Calculated properties

[MGGAC] NaRbSe (100) surface (P4/nmm), slab thickness = 4.8 Å: IP = 2.94 eV